- CaHfO3 (Pm-3m), on the lattice of SrHfO3: PBE (remark: without LO-TO splitting) highest Γ-point phonon frequency 573 cm⁻¹
- CsI (Pm-3m), on the lattice of TlI: r2SCAN (remark: doubtful) hole conductivity effective mass (directional harmonic mean) 0.676 m_0
- Cu2InGaO4 (P-3m1): r2SCAN calculated band gap Eg 0.79 eV
- TaVSe5 (Pm): PBE+D3(BJ) minimum first-shell distance around V 2.207 Å, largest V–ligand distance in the first coordination shell 2.344 Å
- TiSnNbS6 (P3m1), -2% uniaxial deformation along [11-20]: PBE+D3(BJ) density of electronic states g(E) within roughly 0.2 eV on either side of the Fermi level 0.286 states/eV per atom, E_strain 3.716 meV per atom, longitudinal stress in uniaxial tension (+) or compression (−) -2.928 GPa
- Cs2Y2S3O (Pm): MACE-MPA-0 (machine-learned potential) ΔEf -2.02 eV/atom
- Hf8O13 (R-3), -1.6% biaxial strain in the (10-10) plane: PBEsol (remark: doubtful) CBM effective mass 0.55 m_0
- Zr5C2As3 (R-3m): WC density of electronic states g(E) within roughly 0.2 eV on either side of the Fermi level 0.334 states/eV per atom
- WMoSeTe3 (P3m1): GW (G0W0 from PBE) (remark: doubtful) calculated band gap Eg 1.01 eV
- SrC2N2S2 (C2/c), -1% biaxial strain in the (001) plane: r2SCAN (remark: doubtful) CBM effective mass 1.64 m_0
- MgCl2 (P42/mnm), +2% biaxial strain in the (001) plane: HSE06@PBE calculated band gap Eg 5.89 eV; vs experiment: unstrained MgCl2 (R-3m): band gap = 9.2 eV
- MnFe2Co2Ni7 (P-4m2): MACE-MPA-0 (machine-learned potential) (remark: without LO-TO splitting) highest Γ-point phonon frequency 261 cm⁻¹
- MgSn5O6 (P4mm), biaxially strained by -1.5% in the (001) plane: r2SCAN+D3(BJ) unit cell dimension a 3.763 Å, c 14.43 Å, density 5.804 g/cm³, ⟨dNN⟩ 2.138 Å, minimum first-shell distance around Mg 1.946 Å, largest Mg–ligand distance in the first coordination shell 1.946 Å
- W4Se5Te3 (Pm): PBE+D3(BJ) hole conductivity effective mass (directional harmonic mean) 1.100 m_0
- TiFeO3 (Cmcm): PBEsol density of electronic states g(E) within roughly 0.2 eV on either side of the Fermi level 0.418 states/eV per atom, spin polarization ratio near the Fermi energy -99.61 %, largest single-site spin moment (m_max) 3.601 μ_B, structural energy difference relative to the Pnma form 29.04 meV per atom; vs experiment: TiFeO3 (R-3): ordered moment = 4 μB (for Fe, approximate, neutron diffraction)
- Sr2ZrTiO6 (P4/mmm): PBEsol volume per atom 13.0 Å3/atom
- CoPSe3 (R-3): r2SCAN (remark: doubtful: it includes the strain energy of another functional's geometry) ΔEf -0.18 eV/atom
- Al2TeSe, sheet: HSE06 (remark: doubtful) IP 5.80 eV
- BC8 Ge, P = 2 GPa: PBEsol (remark: without LO-TO splitting) highest Γ-point phonon frequency 267 cm⁻¹; vs experiment: Ge (diamond, Fd-3m) at ambient pressure: highest zone-centre phonon = 300.6 cm⁻¹ (Raman)
- ZrRuPtSi2 (I-4m2): SCAN density of electronic states g(E) within roughly 0.2 eV on either side of the Fermi level 0.334 states/eV per atom
- HfSeTe (P3m1), P = 2 GPa: PBE+D3(BJ) total DOS at the Fermi energy 0.261 states/eV per atom, ⟨vF⟩ 4.386 10⁵ m/s
- PbBi2Se4, sheet, +2% uniaxial strain in its plane, at right angles to a shortest lattice vector: SCAN CBM effective mass 0.12 m_0
- O3-NaVS2 (R-3m): PBE density of electronic states g(E) within roughly 0.2 eV on either side of the Fermi level 1.068 states/eV per atom, ⟨vF⟩ 0.756 10⁵ m/s, spin polarization ratio near the Fermi energy 100 %, largest single-site spin moment (m_max) 1.803 μ_B, structural energy difference relative to the R3m form -15.48 meV per atom
- NbCoAl2 (P4/mmm), spins antiparallel between neighbouring (110) planes: PBEsol density 6.038 g/cm³, ⟨dNN⟩ 2.713 Å
- LiCo6P4 (P-6m2), biaxially strained by -2% in the (11-20) plane: PBE density of electronic states g(E) within roughly 0.4 eV on either side of the Fermi level 0.580 states/eV per atom, mean biaxial stress (tension positive) -7.814 GPa
- Ga2Al3Sb5 (Cm), biaxially strained by -3% in the (001) plane: PBE CBM effective mass 0.15 m_0
- W3Mo5N8 (Cm), +1.5% uniaxial deformation along [001]: PBE largest Mo–ligand distance in the first coordination shell 2.280 Å, average Poisson strain -0.480 %
- CuBiS2 (R3m): LDA ΔEf -0.18 eV/atom; vs experiment: CuBiS2 (Pnma): formation enthalpy = -0.3581 eV/atom (298 K, EMF)
- HfSi5C6 (R3): PET-OMAD-S (machine-learned potential) ΔEf -0.16 eV/atom
- AgNiAl (R3m): SevenNet-l3i5 (machine-learned potential) polycrystalline shear modulus in the Voigt-Reuss-Hill approximation 26.80 GPa, E_Hill 74.90 GPa, second-order elastic constant C11 140.4 GPa, second-order elastic constant C12 105.7 GPa, second-order elastic constant C13 103.4 GPa, second-order elastic constant C33 201.7 GPa
- SrCaZr2O6 (P4/mmm): PBEsol (remark: without LO-TO splitting) highest Γ-point phonon frequency 803 cm⁻¹
- Ga2SeS (P-6m2): PBE+D3(BJ) ⟨dNN⟩ 2.417 Å, unit cell dimension a 3.696 Å, average nearest-neighbor distance at the 4-coordinate Ga site 2.429 Å